The (001) surface of W3GeSi5 in C2 (19.9 Å film) was studied in DFT-PBEsol, where its surface formation energy equals 2.16 J/m^2.
Within DFT-PBEsol, the (110) surface of RbAuO in I4/mmm (14.0 Å film) is found to have a surface formation energy of 0.20 J/m^2.
Within DFT-PBE, the ordered Hf0.5Ti0.5O2 (010) surface in P2_1/m (thickness t = 3.6 Å) is found to have a surface formation energy of 0.43 J/m^2.
The (100) surface of Hg2MgSeTe2 in I-4m2 (9.2 Å film) was studied in PET-OMAD-S (machine-learned potential), where its surface formation energy equals 0.21 J/m^2.
the PtSrAs (11-20) surface in P6_3/mmc (thickness t = 10.7 Å) was studied in PW91 (remark: doubtful: it includes the strain energy of another functional's geometry), where its surface formation energy equals 0.88 J/m^2.
the ordered Hf0.6Zr0.4N (010) surface in Immm (thickness t = 6.8 Å) was studied in DFT-PBEsol, where its surface formation energy equals 1.67 J/m^2.
The (110) surface of B2 ScRh in Pm-3m (9.0 Å film) was studied in DFT-r2SCAN, where its surface formation energy equals 1.74 J/m^2.
the ordered GeS0.5Te0.5 (010) surface in Cm (thickness t = 4.0 Å) was studied in DFT-PBEsol, where its surface formation energy equals 0.27 J/m^2.
Within PBEsol+D3(BJ), the ordered CdS0.5Se0.5 (010) surface in Pmc2_1 (thickness t = 14.6 Å) (remark: doubtful: it includes the strain energy of another functional's geometry) is found to have a surface formation energy of 0.58 J/m^2.
Within revPBE, the SnAgLi2 (110) surface in Fm-3m (thickness t = 4.5 Å) (remark: doubtful: it includes the strain energy of another functional's geometry) is found to have a surface formation energy of 0.37 J/m^2.
The (110) surface of ZnTe in F-43m (4.4 Å film) was studied in DFT-PBE, where its surface formation energy equals 0.19 J/m^2. In experiments on it, the surface energy is 0.56 J/m² ((110) face, fracture energy, fracture experiments).
Within PET-OMAD-S (machine-learned potential), the mercuric sulfide (10-10) surface in P6_3mc (thickness t = 3.6 Å) is found to have a surface formation energy of 0.22 J/m^2.
Within DFT (LDA), the (100) surface of ZrGa3 in I4/mmm (3.9 Å film) is found to have a surface formation energy of 1.78 J/m^2.
Within DFT-PBEsol, the hcp magnesium metal (0001) surface in P6_3/mmc (thickness t = 15.5 Å) is found to have a surface formation energy of 0.63 J/m^2. When Mg (P63/mmc) is measured, the mean surface energy is 0.79 J/m².
Within DFT-PBEsol, the ordered Cd0.5Mg0.5S0.5Se0.5 (11-20) surface in R3m (thickness t = 8.3 Å) is found to have a surface formation energy of 0.44 J/m^2.
the 3C-elemental silver (111) surface (thickness t = 16.4 Å) was studied in PET-OMAD-S (machine-learned potential), where its surface formation energy equals 0.99 J/m^2. Experiment gives Ag (Fm-3m) a mean surface energy of 1.14 J/m².